DFT results

Within r2SCAN molecular dynamics, one impact of a neutral 5 eV Cl atom on isolated graphene monolayer (incident along the normal, aimed at a point 0.1 Å from the highest C atom, on a line that passes 0.10 Å from C at the top and 1.36 Å from C at the top, slab at 0 K) (remark: an atom too slow to escape was removed all the same; one trajectory, not a mean) is found to have a kinetic energy of the atoms that stay (at the run's end, after 164 fs) of 3.47 eV, a gain in potential energy (at the run's end, after 164 fs) of 1.34 eV and an energy carried off by the damping that stands for the surrounding solid (at the run's end, after 164 fs) of 0.31 eV.

One impact of a neutral 25 eV Ne atom on Si(100)-(2×1), with one F on each dimer atom (incident along the normal, on a line that passes 1.31 Å from Si 2.5 Å below the top and 0.63 Å from Si 3.9 Å below the top, slab at 0 K) was studied in r2SCAN molecular dynamics (remark: one trajectory, not a mean), where its kinetic energy of the atoms that stay (at the run's end, after 557 fs) equals 3.71 eV, its gain in potential energy (at the run's end, after 557 fs) equals 9.74 eV and its energy carried off by the damping that stands for the surrounding solid (at the run's end, after 557 fs) equals 11.47 eV.